According to HSE06 + transition-state theory with r2SCAN prefactors, interstitial Cl in amorphous InGaZnO4 of low density (5.53 g/cm³) (mean over sites) (remark: a learned potential made the glass; not checked against measurements; a lower hop is often missed; one hop doesn't show how mobile it is) has a log10 of the lowest-barrier hop rate per second, charge -1, Cl moving to another site, at 100 °C of -0.2, a log10 of the lowest-barrier hop rate per second, charge -1, Cl moving to another site, at 250 °C of 3.7 and a log10 of the lowest-barrier hop rate per second, charge -1, Cl moving to another site, at 400 °C of 5.8.
At the DFT-r2SCAN level, an O vacancy with added H near the interface of monoclinic HfO2(001) on amorphous SiO2 (0.5 Å into the monoclinic HfO2 from interface 2) (remark: one site in one model; includes a wider rearrangement of the stack; the passivant doesn't stay bonded at the defect; its depth differs with its charge; not checked against measurements) shows a H binding energy at fixed charge state q = +2 (free-atom reference, positive = bound) of 2.22 eV and a binding energy (positive if bound) relative to a free H atom (Fermi level at the VBM of monoclinic HfO2) of 4.63 eV.
According to rev-vdW-DF2, the band of the bend of OH bonded to two Hf (the higher in wavenumber of 2 such; one mode per cell) at the reacting site after the step O-H* + ZrCl4 → O-ZrCl3* + HCl on hydroxylated m-HfO₂(-111) (2.3 terminal OH and 2.3 μ-OH per nm²) (1.3 nm² surface cell) (remark: not checked against measurements; the product may have lower forms) has a per-cell infrared absorption intensity for light polarized normal to the surface of 0.7 km/mol.
At the rev-vdW-DF2 level, HCl adsorbed on the Si-terminated NiSi₂(111) surface pre-covered by 5.2 Cl nm⁻² (supercell area of 1.15 nm²) shows an intra-adsorbate Cl–H bond length of 1.31 Å.
At the r2SCAN+rVV10 level, the band of the antisymmetric deformation of CH3 bonded to C (4 modes per cell) at the reacting site after the step O-SiMe3* + AlMe2(OiPr) → O-AlMe(OiPr)* + SiMe4 (earlier: SiMe3(NMe2) binds at O-H and loses NMe2 as HNMe2) on Q³ α-cristobalite SiO₂(101) surface (4.9 SiOH nm⁻²) (1.6 nm² surface cell) (remark: not checked against measurements; the product may have lower forms) shows a per-cell infrared absorption intensity for light polarized normal to the surface of 2.3 km/mol.
According to harmonic transition-state theory on RPBE//rev-vdW-DF2, the dissociation of adsorbed SiH₃CH₃ into adsorbed SiH₂CH₃ and H on the I-covered, Si-terminated TaSi₂(10-12) surface (6.5 I nm⁻²) (supercell area of 1.53 nm²) (remark: the surface itself rearranges; an adsorbed state may be short-lived; the barrier may be far too high, as the path may not begin at the reactant's lowest pose; the layer rearranges into a higher form than its reference, and a lower one may exist; the search may have missed a lower arrangement of the layer; the barrier may be far too high, as the top wasn't joined to the reactant; getting through the layer probably has a higher barrier; no saddle, as the path falls straight to the products; the reactant is unbound in this method, so this means little) has a log10 of the forward rate constant in s⁻¹ at 200 °C of -11.6, a log10 of the forward rate constant in s⁻¹ at 300 °C of -7.9 and a log10 of the forward rate constant in s⁻¹ at 400 °C of -5.3.
At the HSE06//r2SCAN+rVV10 level, the removal of one surface atom as GaF3(g) on originally bare GaN(10-10) in which 3.0 N per nm² were replaced by 3 F apiece (0.99 nm² supercell) (remark: not checked against measurements; an upper bound) shows a ΔE_removal at the most favorable site found, with any ligands drawn from the surface of 3.17 eV.
According to HSE06 + one-dimensional multiphonon theory, Ni on Ti's site in tetragonal SrTiO3 (space group I4/mcm) (net spin 0 μB at charge 0 and 1 μB at charge -1) (remark: one charge is never the lowest (negative U); the carrier changes its orbital on the way; depends on the cell's size; may include a distortion of the host itself; other routes probably dominate; such values missed their lab check badly, and real capture can be far faster) has a hole capture cross-section σ_p at 300 K via direct multiphonon emission, defect charge q = -1 before capture of 6.6e-16 cm², a hole capture cross-section σ_p at 150 K via direct multiphonon emission, defect charge q = -1 before capture of 1.1e-15 cm², a hole capture cross-section σ_p at 450 K via direct multiphonon emission, defect charge q = -1 before capture of 4.8e-16 cm², a direct multiphonon rate coefficient for hole capture at T = 300 K into the defect with initial charge q = -1 of 4.3e-09 cm³/s and an E_a(σ_p) near 300 K, q = -1 before capture of -0.02 eV.